Computed values

r2SCAN meta-GGA gives orthorhombic TiMnAgS4 [Imma] ((001) plane strained biaxially by -3%) an average DOS within approximately ±0.4 eV of the Fermi level of 0.181 states/eV per atom, a largest on-site spin moment of 3.774 μB, a strain energy per atom of 8.517 meV/atom and a direction-averaged in-plane stress σ_ip (positive for tension) of -2.458 GPa.

r2SCAN meta-GGA predicts that orthorhombic Ge2Si11C [Imm2] (under 12 GPa) has an average DOS within approximately ±0.4 eV of the Fermi level of 0.048 states/eV per atom.